Calculated properties

DFT (PBE) predicts that Sc2BiFeO6 [Cm] (+2% biaxial strain in the (001) plane) has a largest atomic spin magnetic moment of 4.297 μB. DFT (PBEsol) gives the manganese zinc telluride MnZnTe2 [#115] (remark: not the ground state) a largest atomic spin magnetic moment of 4.107 μB and a relative energy vs. the P-3m1 polymorph of -93.11 meV per atom.